| Compound | Space group | System | Method | Remark | Result |
|---|---|---|---|---|---|
| NiPt | - | (110) surface slab, ≈8-Å-thick layer, film plane {100} in the underlying cubic frame, outermost Pt exchanged for Au | DFT-PBEsol | - | mean nearest-neighbour distance 2.550 Å; vertical height h between the lowest and highest atoms 5.932 Å; minimum distance d_min from a substitution site to any atom in the rest of the slab 2.618 Å |
| Mg2ZnO3 | Immm | neutral Zn-on-Mg antisite, under +1.5% of biaxial strain in the (001) plane ({110} on the underlying cubic axes), 30-atom cell, from the pure elements | PBE+D3(BJ) | doubtful: it includes the strain energy of another functional's geometry | ΔE_f 2.75 eV |
| SnSSe | P3m1 | Al_Sn defect (next to 6 S), x_Al = 25% | r2SCAN+rVV10 | - | average distance from the dopant site to its 6 nearest neighbors 2.456 Å; lattice volume change on a per-atom basis -5.848 % |
| SbNbSe4 | P2/m | - | PBE+D3(BJ) | - | volume per atom 24.1 Å³/atom |